Computed values

At the r2SCAN+rVV10 level, 2H-CuYO$_2$ shows a formation energy of -2.61 eV/atom. At the DFT (r2SCAN) level, OsRePrB2 in F222 shows a formation energy of -0.34 eV/atom.